Crystal; Space group; Case; Method; Remark; Result
Ta2MoRh9; P4/mmm; -; r²SCAN; -; "unit-cell edge length a 3.851 Å; cell length c 11.57 Å"
YCuP; I4_1md; -; r²SCAN; -; "unit-cell edge length a 3.925 Å; cell length c 13.65 Å"
Y8Sb3Te4S; R-3m; -; r²SCAN; -; "unit-cell edge length a 8.618 Å; cell length c 21.34 Å"
FeAl2; Fd-3m; Ga-on-Al substitution (14-fold site), 1 of 16 replaced; GGA-PBEsol; doubtful; "unit-cell edge length a 10.83 Å; average distance from the dopant site to its 14 nearest neighbors 2.800 Å; relative change in volume per atom 0.306 %"
AuAl; P-31m; Cd-on-Al substitution, 1 of 18 replaced; r²SCAN; -; "unit-cell edge length a 7.443 Å; cell length c 4.773 Å; average distance from the dopant site to its 5 nearest neighbors 2.778 Å; relative change in volume per atom 1.349 %"
Mo9PtNiCu; P4mm; W-on-Mo substitution (next to 8 Mo and 4 Ni), 1 of 36 replaced; r²SCAN; -; "unit-cell edge length a 3.899 Å; cell length c 11.64 Å; average distance from the dopant site to its 12 nearest neighbors 2.729 Å; relative change in volume per atom 0.058 %"
Co2ZrSi2; I4/mmm; -; r²SCAN; -; "unit-cell edge length a 3.719 Å; cell length c 9.602 Å"
MgZr12Al3; P4/mmm; In substituting for Al (site 2 of 2), 1 in 6; r²SCAN; -; "unit-cell edge length a 4.416 Å; cell length c 17.62 Å; average distance from the dopant site to its 12 nearest neighbors 3.140 Å; relative change in volume per atom 0.796 %"